Simulation summary

With r2SCAN+rVV10, we obtain for the band of the Si-O stretch of OH bonded to Si (mixed with the bend of OH bonded to Si; motion of the slab's own bonds; the higher in wavenumber of 2 such; one mode per cell) at the reacting site after the step O-HfCl2(OH)* + H2O → O-HfCl(OH)2* + HCl (earlier: HfCl4 binds at O-H and loses Cl as HCl, then H2O replaces the grafted group's Cl with OH, releasing HCl) on α-cristobalite SiO₂(101) with a single-silanol density of 4.9 nm⁻² (in-plane cell area of 1.6 nm²) (remark: such values missed their lab check in r2SCAN+rVV10; the product may have lower forms) a harmonic frequency of 1003 cm^-1.
With DFT (r2SCAN), we obtain for B on Ga's site next to Mg on Ga's site in wurtzite GaN in P63mc (charge 0, C1 symmetry, local vibrational mode: the 8th highest of 9, in a phonon gap) (remark: its lab check passed, but had no case like this) a harmonic vibrational frequency of 427 cm^-1, a harmonic vibrational frequency with the defect's ¹¹B replaced by ¹⁰B of 432 cm^-1 and a harmonic vibrational frequency with one ¹⁴N atom 1.55 Å from the defect's B replaced by ¹⁵N of 423 cm^-1.
Calculations on the band of the rock of NH2 bonded to Si (the higher in wavenumber of 2 such; 2 modes per cell) at the reacting site after the step N-H* + MoCl5 → N-MoCl4* + HCl on β-Si3N4(0001) with 6.0 NH2 and 6.0 NH per nm² (1.5 nm² cell) with rev-vdW-DF2 (remark: such values missed their lab check in r2SCAN+rVV10; other bonds also changed, which the equation doesn't show; the product may have lower forms) yield an intensity-weighted mean harmonic frequency of 888 cm^-1.
Calculations on the band of the Ga-O stretch of OH bonded to Ga (the lower in wavenumber of 2 such; one mode per cell) at the reacting site before the step O-ZrCl3* + H2O → O-ZrCl2(OH)* + HCl (earlier: ZrCl4 binds at O-H and loses Cl as HCl) on amorphous InGaZnO4 with 6.9 OH per nm² (1.2 nm² cell) with rev-vdW-DF2 (remark: such values missed their lab check in r2SCAN+rVV10; one small patch, and a learned potential made the glass; other bonds also changed, which the equation doesn't show) yield a harmonic frequency of 606 cm^-1.